Calculated properties

NiK₂P₂O₆ (R-3m, No. 166) was studied in r2SCAN+U, where its mean atomic volume equals 13 Å³/atom.